DFT results

rev-vdW-DF2 gives the transition state for diffusion of O into the Si/Ti-terminated C54-TiSi2(131) surface (axes a < b < c, the most weakly bound atom of an adsorbed layer of 5.4 O atoms/nm² (4 per cell), with the others left on the surface, between its most stable site on the surface and that up to 2.15 Å deep) (remark: the saddle leads to a state with another adatom moved) a lower frequency of the two O modes orthogonal to the reaction coordinate in a rigid host of 367 1/cm and a larger of the two oxygen normal-mode frequencies transverse to the reaction path with the host immobilized of 584 1/cm.